| compound | space group | system | functional | remark | result |
|---|---|---|---|---|---|
| Zr2CoSi2 | C2/m | - | WC | - | calculated VBM–CBM gap 0.00 eV |
| Al4Ti2Y | No. 139 | (100)-oriented surface, thickness t = 10.3 Å | BLYP | - | mean density of states in a window of roughly ±0.2 eV centred on EF 1.115 states/eV per atom |
| Hg2Zn2Se3Te | P-4m2 | neutral Se-on-Te antisite, 32-atom cell | HSE06 | doubtful | calculated largest energy gap near the Fermi level 0.509 eV |
| A15 IrV3 | - | Sb substitutional on vanadium (Sb_V), 1 of 24 replaced | HSE06 | - | mean density of states in a window of roughly ±0.4 eV centred on EF 0.452 states/eV per atom |
| Ni2V3 | No. 139 | - | BLYP | - | mean density of states in a window of roughly ±0.2 eV centred on EF 0.945 states/eV per atom |
| AlGa4In2Sb7 | No. 44 | neutral antisite Ga on the In sublattice (Ga_In), 28 atoms per supercell | HSE12s | - | calculated largest energy gap near the Fermi level 0.664 eV; calculated gap between the highest occupied and lowest unoccupied levels 0.664 eV |
| trirutile VTa2O6 | - | Mg substitutional on Ta (Mg_Ta), 1 of 8 replaced | HSE06 | not the ground state; doubtful | calculated largest energy gap near the Fermi level 1.294 eV |
| Y3PdAg2 | P-3m1 | Cd substituting for Pd, 1 in 6 | PBEsol | - | energy of substitution 0.88 eV |
| Al5Ga3As4Sb4 | No. 160 | S substitutional on Sb (S_Sb) (site 4 of 4), 1 of 12 replaced | r2SCAN | - | calculated gap between the highest occupied and lowest unoccupied levels 0.000 eV |
| CoIr6Ru5 | No. 71 | - | PET-OMat-S (machine-learned potential) | - | V/N 13.9 A^3/atom |
| Si8C7Ge | Pmm2 | neutral C vacancy (site 5 of 5), 64-atom cell, from the pure elements | PBEsol | - | formation enthalpy 3.64 eV |
| CaRbCl3 | No. 127 | - | PET-OMat-S (machine-learned potential) | - | V/N 31.2 A^3/atom |